Calculated properties

In2Ni3 in P-3m1
functional: SG4
cell volume per atom: 15.3 A^3/atom

NiSr2SO6 in I4/m
functional: SevenNet-0+D3(BJ) (machine-learned potential)
remark: doubtful
cell volume per atom: 10.9 A^3/atom